DFT results

ZnWO4 (P2/c) | AMSET without the carriers' screening of phonons (r²SCAN's bands fitted to HSE06's, with spin-orbit coupling) | mobility of electrons at 900 K by AMSET: 1 cm²/(V s) | peak power factor with electrons at 900 K by AMSET: 1.9 μW/(cm K²) | Seebeck coefficient with 10¹⁹ electrons per cm³ at 900 K by AMSET: -489 μV/K | peak figure of merit with electrons at 900 K for an assumed lattice: 0.16 | mobility of electrons at 900 K by AMSET along the second-best axis: 1 cm²/(V s) | rate at which polar phonons scatter electrons in the pure crystal at 900 K: 794.2 per ps
ThSiTe (I4/mmm) | r2SCAN meta-GGA | formation energy: -1.01 eV per atom